First-principles data

We ran PBE0-D3(BJ)//ωB97X-D3(BJ) on a protonolysis intermediate (TiBr₄ + N₂H₄ → Ti(NH₂NH)Br₃ + HBr, gas phase) (singlet, whose only reacting bonds are the old H-N and the new Ti-N) (remark: not checked against measurements) and found that its enthalpy at 298 K relative to the separated reactants is -15.8 kJ/mol. When NH₃* + O* -> NH₂* + OH* on Rh (211) is calculated with harmonic transition-state theory on r2SCAN+rVV10//rev-vdW-DF2 (remark: the same calculation in rev-vdW-DF2 missed its lab check on barriers; the slab's lower magnetic state isn't used), the log10 of the backward rate constant in s⁻¹ (300 °C, per site at unit coverages) is 2.4. When interstitial Al in AuAl [P21/m] (cell with β = 92°) is calculated with PBEsol + transition-state theory with r2SCAN vibrations (remark: the same calculation in r2SCAN missed its lab check on diffusion in compounds; the barrier is too low for transition-state theory; a lower path may exist), the log10 of the defect's own diffusion coefficient in cm²/s at 300 °C (along b) is -4.6. When an H at an O vacancy site in amorphous In Zn oxide with In and Zn in the atomic ratio 1:2 (mean over 5 sites with 1 In + 3 Zn around the site, Fermi level at the conduction band minimum, against ½O2 and ½H2) is calculated with HSE06 (remark: a learned potential made the glass; not checked against measurements; some of its traps are shallow in r2SCAN, and may ionise in a larger cell), the formation energy (charge -1) is 4.21 eV. When Ca_Al in α-Al₂O₃ [No. 167] (net spin 1 μB at charge 0 and 0 μB at charge -1) is calculated with DD-r2SCAN + one-dimensional multiphonon theory with HSE06 coupling (remark: from an extrapolated curve; near or past the s-wave limit, so it only shows fast capture; such values missed their lab check badly, and real capture can be far faster), the direct multiphonon capture cross-section at 300 K (hole capture at charge -1) is 3.8e-14 cm². We ran HSE06 on r2SCAN geometries on an O atom (bonded to 4 Zn; to 3 Zn without the defect; 2.76 Å from the defect) at an O vacancy holding two H (charge +2; as one H on metal and a hydroxyl; the missing O was bonded to 4 Zn; nearest metals Zn at 2.0 Å, Zn at 2.3 Å, Zn at 2.3 Å, Zn at 2.3 Å and Zn at 3.5 Å) in amorphous phase of In-Ga-Zn-O with 1:1:4 cation stoichiometry (remark: such values missed their lab check; a learned potential made the glass) and found that its quadrupole coupling C_Q of ¹⁷O is 3.37 MHz. We ran r2SCAN+rVV10 on the reaction Si2H6 → SiH2(SiH3)* + H* on bare Si(100), with buckled dimers (p(2×2)) (1.18 nm² cell) and found that its length of the new Si-Si bond in the product is 2.35 Å and its length of the new H-Si bond in the product is 1.50 Å. We ran r2SCAN+rVV10 on rutile-phase TiO₂ containing 2 La in place of Ti and 1 vacant O site per 8 formula units (lowest arrangement found, (001) film at 0% biaxial strain, space group P1, the ideal rutile cell's axes a ≤ b) (remark: not checked against measurements; the rutile cell is partly reconstructed; undoped rutile TiO2 comes out much too soft; includes local shifts around the defects) and found that its mean polar displacement of Ti along a is 0.028 Å, its mean polar displacement of Ti along b is 0.021 Å, its mean polar displacement of Ti along c is 0.057 Å and its ionic polarization from formal charges is 8.8 μC/cm². When interstitial O in Pd2Al3 [P-3m1] is calculated with r2SCAN + defect scattering theory (remark: not checked against measurements), the residual resistivity in the dilute limit (averaged over directions) is 21.2 μΩ cm per at.%, the residual resistivity in the dilute limit (along a) is 18.5 μΩ cm per at.% and the residual resistivity in the dilute limit (along c) is 26.6 μΩ cm per at.%. We ran HSE06 ΔSCF on r2SCAN geometries on an O atom (of a hydroxyl; neighbours Zn at 1.97 Å (which has 4 O), In at 2.11 Å (6 O); H at 0.984 Å; 0.98 Å from the defect) at interstitial H (charge +1; as a hydroxyl; nearest metals Zn at 2.5 Å, In at 2.7 Å, Zn at 2.8 Å, Ga at 3.0 Å and Zn at 3.0 Å) in amorphous phase of In-Ga-Zn-O with 1:3:2 cation stoichiometry (remark: a learned potential made the glass; without the cell's charged background, about 0.2 eV higher per unit of positive charge) and found that its core-level O 1s binding-energy shift (relative to its element's mean in the defect-free film) is 1.13 eV. When the vapor-phase conversion of TaBr₅ and AlH₃ into TaHBr₄ and AlH₂Br by exchange of ligands is calculated with PBE0-D3(BJ)//ωB97X-D3(BJ) (remark: not checked against measurements), the reaction enthalpy at 298 K is -47.5 kJ/mol. When an O vacancy near the interface of SiO2 on the polar faces of 4H-SiC (0.9 Å into the amorphous SiO2 from interface 1, the Si face, (0001), of 4H-SiC against SiO2, total charge 0, reaction: Si-Si + H2O → Si-OH + H-Si) is calculated with HISS + transition-state theory with a kT/h prefactor (remark: one path at one site in one model; the bonds that change differ from those named; an end point may not be fully relaxed; more than one step, with one saddle converged; not checked against measurements), the log10 of the zero-point-corrected forward rate per second (at 125 °C) is -11.3, the log10 of the zero-point-corrected forward rate per second (at 400 °C) is -1.2, the log10 of the zero-point-corrected reverse rate per second (at 125 °C) is -18.1 and the log10 of the zero-point-corrected reverse rate per second (at 400 °C) is -5.2. When Gd on Si's site in 4H-SiC [P63mc] (4H polytype, quasi-cubic (k) Si site, charge -1) is calculated with r2SCAN, the displacement of Gd from the lattice site is 0.04 Å. When the gas-phase reaction SnHMe3 → SnMe3 + H is calculated with a collision-limit estimate on CCSD(T)//PBE0-D3(BJ) (remark: not checked against measurements), the log10 of an upper bound on the high-pressure rate constant in s⁻¹ (200 °C) is -18.9, the log10 of an upper bound on the high-pressure rate constant in s⁻¹ (300 °C) is -12.7 and the log10 of an upper bound on the high-pressure rate constant in s⁻¹ (400 °C) is -8.3. When the aqueous conversion of [Hf(HO2)(O2)(OH)3(H2O)]²⁻ (distorted pentagonal bipyramidal, singlet, ligand bound by 3 O, protonated at O) to [Hf(HO2)(O2)(OH)3]²⁻ (trigonal prismatic, singlet, ligand bound by 3 O, protonated at O) (balanced by liquid water; ligand, in any protonation state: peroxide) is calculated with r2SCAN-D4/SMD//B3LYP-D4 with no outer waters (remark: not checked against measurements), the standard Gibbs energy change at 25 °C is -2.0 kJ/mol. We ran r2SCAN on 4H-SiC (P63mc) with P on 2.08% of the Si sites (1.0×10²¹ cm⁻³) (periodic array of neutral dopants, site beside 4 C (quasi-cubic), at the undoped r2SCAN lattice, a competing form, moved to the site beside 4 C (hexagonal), site symmetry 3m) (remark: not checked against measurements) and found that its energy relative to the preferred form with site symmetry 3m is 0.04 eV, its mean nearest-neighbor distance of P is 1.826 Å, its shortest nearest-neighbor distance of P is 1.823 Å, its longest nearest-neighbor distance of P is 1.836 Å and its displacement of P from the lattice site is 0.01 Å. We ran HSE06 on the in-plane V_S–V_S complex in freestanding single-layer 2H-MoS₂ (remark: such values missed their lab check) and found that its transition level above valence band (-1/-2) is 2.56 eV, its transition level below conduction band (-1/-2) is -0.33 eV and its transition level relative to the vacuum level (-1/-2) is -3.82 eV. When an O atom (bonded to 1 In, 1 Ga and 1 Zn; 2.80 Å from the defect) at an O vacancy (charge +2; the missing O was bonded to 1 In and 3 Zn; nearest metals Zn at 2.2 Å, In at 2.2 Å, Zn at 2.4 Å, Zn at 2.5 Å and Zn at 3.3 Å) in glassy InGaZnO₄ is calculated with r2SCAN (remark: not checked against measurements; a learned potential made the glass; without the cell's charged background, about 0.2 eV higher per unit of positive charge; with the core hole its sign may differ), the initial-state O 1s binding-energy shift (relative to its element's mean in the defect-free film) is -0.03 eV and the initial-state O 1s binding-energy shift (relative to the same atom without the defect) is 0.66 eV. When dissociative electron attachment to gas-phase RuOI yielding I⁻ and RuO is calculated with r2SCAN-D4//ωB97X-D3(BJ) (remark: not checked against measurements; a ground state's spin is unsure), the thermochemical threshold energy at 0 K is -0.38 eV. When a W atom (bonded to 6 F, and to Ru of the surface) of intact adsorbed WF6 on bare, unpassivated (110) RuAl (coverage 1.00 per nm²) is calculated with RPBE ΔSCF on r2SCAN+rVV10 geometries (remark: not checked against measurements; partly dissociated, with a bond stretched by over 18%; at best metastable, as a reacted form is lower; less sure for a transition metal in a compound), the core-level W 4f7/2 binding-energy shift (relative to W bonded to 6 F in gaseous WF6, after adding the adsorbate-free surface's work function) is -6.71 eV. We ran ωB97M-V//ωB97X-D3(BJ) on O atom elimination from NbOBr upon gas-phase electron capture to leave the NbBr⁻ anion (remark: not checked against measurements; a ground state's spin is unsure) and found that its thermochemical threshold energy at 0 K is 6.30 eV. When the band of the Hf-F stretch of F bonded to Hf (6 modes per cell) on fluorinated monoclinic HfO2(-111), with 18.3 F per nm² (1.3 nm² cell) is calculated with rev-vdW-DF2 (remark: such values missed their lab check in r2SCAN+rVV10), the harmonic wavenumber (intensity-weighted mean) is 639 cm-1. When an O atom (bonded to 4 In at 2.09 to 2.26 Å) in amorphous phase of In-Ga-Zn-O with 4:1:1 cation stoichiometry (defect-free, quenched sample 3) is calculated with LAK on r2SCAN geometries (remark: such values missed their lab check; a learned potential made the glass), the quadrupole coupling C_Q of ¹⁷O is 2.24 MHz. When an unsupported 6-cation-layer ZrO₂ (110) slab cleaved from the tetragonal P42/nmc phase (indexed on a 3.6 × 3.6 × 5.2 Å cell, with 2 HF taken up on each face per 26 Å² cell) is calculated with LDA on r2SCAN+rVV10 geometries (remark: not checked against measurements; sensitive to the arrangement of H), the magnitude of the difference between its faces' vacuum levels is 0.00 eV. When a Zn atom (bonded to 5 O; 3.27 Å from the defect) at an O vacancy holding two H (charge 0; as two H on metals; the missing O was bonded to 1 In and 3 Zn; nearest metals Zn at 1.9 Å, Zn at 2.1 Å, Zn at 2.2 Å, In at 2.3 Å and Zn at 3.0 Å) in amorphous In-Zn-O with In:Zn = 1:3 is calculated with r2SCAN (remark: such values missed their lab check; a learned potential made the glass), the quadrupole coupling C_Q of ⁶⁷Zn is 21.1 MHz and the field-gradient asymmetry η is 0.51. We ran B2GP-PLYP-D3(BJ)//ωB97X-D3(BJ) on gaseous InH3(NMe3) (name: trihydrido(trimethylamine)indium) (remark: not checked against measurements) and found that its vertical ionization energy is 9.36 eV and its adiabatic ionization energy (the cation is in loosely held pieces) is 8.37 eV. When a Cl atom (in ClMoO2; bonded to Mo) of the adsorbed product of the step MoO2Cl2 → MoO2Cl* + Cl* on bare AlN(10-10) (coverage 1.08 per nm²) is calculated with r2SCAN+rVV10 (remark: the product may have lower forms), the bond length Cl-Mo is 2.28 Å and the height above the adsorbate-free surface's top heavy atom is 3.3 Å. When CH₂OH(ads) → CHOH(ads) + H(ads) on ε-TaN(101̄1) (N termination) is calculated with rev-vdW-DF2 (remark: this method missed its lab check), the activation barrier from the adsorbed reactant is 0.82 eV. When wurtzite Ga₀.₇₅Sc₀.₂₅N doped with 8.33% Lu on the cation sites (stress-free, one quasi-random Ga32Sc12Lu4N48 cell) is calculated with r2SCAN+rVV10 (remark: not checked against measurements), the longitudinal sound speed along c at open circuit is 6.67 km/s. We ran ωB97M-V//ωB97X-D3(BJ) on gaseous Ti(NEtMe) (name: (ethylmethylamido)titanium) (remark: not checked against measurements; a ground state's spin is unsure) and found that its vertical ionization energy is 5.82 eV, its adiabatic ionization energy (the cation is rearranged) is 5.55 eV, its vertical electron affinity is 0.64 eV and its adiabatic electron affinity is 0.76 eV. We ran transition-state theory on HSE06-D3(BJ)//r2SCAN+rVV10 on the reaction O-H* + MoCl5 → O-MoCl4* + HCl at a full inhibitor layer of CF3COOH (bound by CF3COOH + OH* → C2O2F3* + H2O; 3.4 per nm²) on a-SiO₂ (4.1 OH/nm²) (1.45 nm² cell, gas at 10 Pa) (remark: not checked against measurements; a higher saddle may lie on the way; one patch of a glass that a learned potential made; the slab has a lower form; with estimated vibrations) and found that its log10 of the net rate per site in s⁻¹, ignoring competing reactions (250 °C) is -20.7, its log10 of the net rate per site in s⁻¹, ignoring competing reactions (400 °C) is -16.2 and its log10 of the net rate per site in s⁻¹, ignoring competing reactions (550 °C) is -13.3. We ran transition-state theory on r2SCAN+rVV10 (no better than guessing on published processes) on the initial uptake of bis(ethylbenzene)molybdenum after the inhibitor butanal (100 Pa; a layer with a one-molecule gap in each cell wherever it stays) on bare Mo(110) as against amorphous SiO₂ with 4.1 × 10¹⁴ OH/cm² (precursor at 10 Pa) (remark: this method missed its lab check on sticking probabilities; first steps on ideal surfaces, not a film's selectivity; one patch of a glass that a learned potential made; the limits are for a further step that takes 1 s or no time; the slab has a lower form; this approach missed its lab check on selectivity; uptake on Mo(110) may be too high; uptake on SiO2 is rough) and found that its lower limit of log10 of the uptake rate on Mo(110) over that on SiO2 (150 °C) is -12.1, its lower limit of log10 of the uptake rate on Mo(110) over that on SiO2 (250 °C) is -9.9, its lower limit of log10 of the uptake rate on Mo(110) over that on SiO2 (350 °C) is -8.3, its upper limit of log10 of the uptake rate on Mo(110) over that on SiO2 (150 °C) is -10.6, its upper limit of log10 of the uptake rate on Mo(110) over that on SiO2 (250 °C) is -6.0 and its upper limit of log10 of the uptake rate on Mo(110) over that on SiO2 (350 °C) is -2.9.